{"formula": "AuCd-type MoPt", "xc": "hybrid DFT (HSE06)", "density of states within about 0.2 eV of the Fermi level [states/eV per atom]": 0.433, "mean Fermi velocity [10⁵ m/s]": 5.679}
{"formula": "Ba2RhNi", "sg": "R3m", "case": "neutral missing Ba atom (site 1 of 2), vs. pure elements, 28 atoms/cell", "xc": "SevenNet-l3i5 (machine-learned potential)", "defect formation energy [eV]": 1.69}